Simulation summary

Compound & Symmetry & System & Theory & Remark & Result \\
\hline
monoclinic HfO2 & P21/c & In on Hf's site next to interstitial Cu, charge +2 & r²SCAN & - & Bader charge on a single O atom at 3.1 Å from the defect centre -1.33 e; Bader charge on a single Hf atom at 3.1 Å from the defect centre 2.66 e; Bader charge on a single O atom at 3.3 Å from the defect centre -1.34 e; Bader charge on a single Hf atom at 3.4 Å from the defect centre 2.66 e; Bader charge on a single O atom at 3.6 Å from the defect centre -1.36 e; Bader charge on a single Hf atom at 3.9 Å from the defect centre 2.61 e \\
silicon (100) surface in the 2×1 reconstruction with one hydrogen atom bonded to each dimer atom & - & O atom (in C5H7CuO2; bonded to C and Cu; one of 2 alike) of the adsorbed product of the step Si-H* + Cu(acac)2 → Si-Cu(acac)* + Hacac, coverage 0.85 per nm² & r²SCAN on r²SCAN+rVV10 geometries & the product may have lower forms & ground-state QTAIM charge of O -1.18 e; O Bader charge (core-hole state, incl. hole charge) -0.73 e; Bader electron gain ΔN of the adsorbate in response to core ionization (overestimates the transferred charge) 0.30 \\
Mo(110)-(2×1)-O (θ = 1/2, 3-fold hollow sites) & - & O atom (in C12H10Co2O6; bonded to C; one of 5 alike) of reacted dicobalt hexacarbonyl tert-butylacetylene (rearranged), coverage 0.55 per nm² & r²SCAN on r²SCAN+rVV10 geometries & other products may be lower & ground-state QTAIM charge of O -1.14 e; O Bader charge (core-hole state, incl. hole charge) -0.73 e; Bader electron gain ΔN of the adsorbate in response to core ionization (overestimates the transferred charge) 0.78; range of initial-state O 1s core-level shifts among like atoms (max − min) 0.61 eV \\
low quartz (silica) & - & Li interstitial paired with Ge replacing Si ($\mathrm{Li_{i}}$–$\mathrm{Ge_{Si}}$), charge -1, atom: O with 1 Si at 1.59 Å, 1 Li at 1.92 Å and 1 Ge at 1.94 Å, 1.7 Å from the defect & r²SCAN & - & O Bader charge q (ground state) -1.52 e; Δq$_{Bader}$(O) relative to the pristine bulk 0.11 e \\